Computed values

r2SCAN+rVV10 predicts that tetragonal (P4mm) KNbO3(001) sandwiched between SrO-terminated SrMoO3(001) electrodes under short-circuit conditions (tFE = 17 cation layers, NbO2-terminated, cubic perovskite SrMoO3 strained to the FE lattice, sharp interfaces, single domain) (remark: this method missed its lab check; sensitive to the k-mesh; carriers spilled into the film in r2SCAN+rVV10, so barriers and fields reflect a pinned band edge, not the interface; rough, as the potential in the film isn't linear; includes any change in the interface's bonding) has an electron barrier with polarization pointing away from the electrode minus that with it pointing toward the electrode of 0.00 eV, a change in electron barrier height on polarisation reversal (away from the electrode minus towards it, rescaled to a thick film) of -0.01 eV and an effective charge-screening length l_eff of -0.001 Å.